{"compound": "B2CSe", "space_group": "I-42d, #122", "system": "constrained to the B2CS lattice", "method": "HSE06", "m_e* [m0]": 0.30}
{"compound": "Bi2CsMg4Sb", "space_group": "P4/mmm, #123", "method": "LDA", "m_e* [m0]": 0.24}
{"compound": "B2SbAs", "space_group": "Cm", "system": "+1% uniaxial strain along [100]", "method": "GGA-PBEsol", "m_e* [m0]": 0.29}
{"compound": "CdClI", "space_group": "P21/m, #11", "method": "TASK", "m_e* [m0]": 0.85}
{"compound": "ordered Zr0.5Ti0.5GeO4", "space_group": "I-4, #82", "method": "mBJ", "remark": "doubtful", "m_e* [m0]": 5.41}
{"compound": "Li10GeP2S12", "space_group": "P42mc", "method": "r2SCAN+SOC", "m_e* [m0]": 0.47}
{"compound": "BeCN2", "space_group": "I-42d, #122", "system": "+0.75% equibiaxial strain in (001)", "method": "HSE06", "m_e* [m0]": 0.85}
{"compound": "MgMnMo2O8", "space_group": "P2, #3", "method": "GGA-PBEsol", "remark": "doubtful", "m_e* [m0]": 1.94}
{"compound": "ordered PbSnS0.5Se1.5", "space_group": "P4mm, #99", "method": "BEEF-vdW", "m_e* [m0]": 0.85}
{"compound": "CaC2", "space_group": "P-1", "method": "GGA-PBEsol", "m_e* [m0]": 0.44}
{"compound": "NaHSe", "space_group": "P21/m", "system": "+0.75% shear strain between [001] and [010]", "method": "TASK", "m_e* [m0]": 0.73}
{"compound": "In2Al4As5P", "space_group": "P3m1", "method": "SOGGA", "m_e* [m0]": 0.16}
{"compound": "Ba2CaMoO6", "space_group": "C2/m, #12", "method": "LAK", "remark": "doubtful", "m_e* [m0]": 0.94}
{"compound": "CaI3In", "space_group": "R3m, #160", "method": "GGA-PBEsol", "m_e* [m0]": 0.66}
{"compound": "FIrSe", "space_group": "P3m1, #156", "method": "LDA", "remark": "doubtful", "m_e* [m0]": 0.76}
{"compound": "BiNaO6Ti2", "space_group": "C2/m, #12", "method": "HSE06", "remark": "doubtful", "m_e* [m0]": 1.36}